Calculated properties

Crystal & Symmetry & Method & Remark & Mixing energy relative to SrAuBi and SrAgBi in the P63mc structure [meV/atom] \\
\hline
Sr$_{2}$AgAuBi$_{2}$ intermetallic & Cm, no. 8 & HSE06 hybrid DFT & doubtful: it includes the strain energy of another functional's geometry & 3.862 \\